DFT results

1. H interstitial in an amorphous In-Si mixed oxide (In:Si = 14:1 by moles of metal), mean over sites: HSE06 (relaxed in HSE06) (remark: a learned potential made the glass; not checked against measurements; leaves out levels buried in the valence band, so may be too shallow; some of its traps are shallow in r2SCAN, and may ionise in a larger cell) occupied KS defect state energy referenced to the conduction-band minimum in the -1 charge state, as OH beside two trapped electrons -0.73 eV